Simulation summary

Within rev-vdW-DF2, 4-atom Nb cluster on clean Si(100), p(2×2) asymmetric-dimer reconstruction (most favorable adsorption geometry found, cluster unreacted with the surface) (remark: the same calculation in r2SCAN+rVV10 missed its lab check; may include a change of the surface itself; an atom lies within the surface; the intact adatom is only metastable; rests on an intact structure that is metastable against reacting with the surface; a cluster fell apart in this method; the flat form isn't level) is found to have a detachment energy of one atom to an isolated adatom of 1.14 eV.